hexagonal close-packed Li by PW91 → resistivity times mean free path, ρλ (along c) 9.329 10⁻¹⁶ Ω m²
rhombohedral HfMoWC₂ (R3m, No. 160) by GGA-PBEsol → resistivity times mean free path, ρλ (along c) 8.881 10⁻¹⁶ Ω m²
tetragonal TiCoCu₂ (P4mm, No. 99) by r²SCAN → resistivity times mean free path, ρλ (along c) 52.21 10⁻¹⁶ Ω m²
rutile RuO₂, at 6 GPa by r²SCAN → resistivity times mean free path, ρλ (along c) 14.81 10⁻¹⁶ Ω m²
tetragonal CaSi₂ by r²SCAN → resistivity times mean free path, ρλ (along c) 33.35 10⁻¹⁶ Ω m²
CaNi2Si2 (I4/mmm) by GGA-PBEsol → resistivity times mean free path, ρλ (along c) 11.17 10⁻¹⁶ Ω m²
4H-Ag, started as P63/mmc by r²SCAN → resistivity times mean free path, ρλ (along c) 8.772 10⁻¹⁶ Ω m²
tetragonal Ru₂Al₃ (I4/mmm, No. 139) by GGA-PBEsol → resistivity times mean free path, ρλ (along c) 30.20 10⁻¹⁶ Ω m²
tetragonal RuAgCu₂ (P4/mmm, No. 123) by GGA-PBEsol → resistivity times mean free path, ρλ (along c) 6.146 10⁻¹⁶ Ω m²
trigonal Ni₂Ga₃ (P3̄m1, No. 164), +2% biaxial strain in the (0001) plane by r²SCAN → resistivity times mean free path, ρλ (along c) 18.93 10⁻¹⁶ Ω m², mean in-plane stress, positive in tension 5.160 GPa
tetragonal TaWSi₄ (P4/mmm, No. 123) by GGA-PBEsol → resistivity times mean free path, ρλ (along c) 65.78 10⁻¹⁶ Ω m²
hexagonal TaW₂N₃ (P6̄2m, No. 189) by GGA-PBEsol → resistivity times mean free path, ρλ (along c) 7.167 10⁻¹⁶ Ω m², Poisson's ratio (Hill average) 0.280, longitudinal speed of sound in a polycrystal 6.428 km/s, transverse speed of sound in a polycrystal 3.553 km/s, elastic Debye temperature 542.8 K
TiMoCu2 (P-6m2) by GGA-PBEsol → resistivity times mean free path, ρλ (along c) 10.17 10⁻¹⁶ Ω m²
tetragonal YTiSn (P4/nmm, No. 129), on the lattice of YTiGe by GGA-PBEsol → resistivity times mean free path, ρλ (along c) 41.51 10⁻¹⁶ Ω m²
Ti3CN2 (I4/mmm), on the lattice of Zr3CN2 by r²SCAN → resistivity times mean free path, ρλ (along c) 30.38 10⁻¹⁶ Ω m²
tetragonal LaRu₂P₂ (I4/mmm, No. 139) by GGA-PBEsol → resistivity times mean free path, ρλ (along c) 8.320 10⁻¹⁶ Ω m²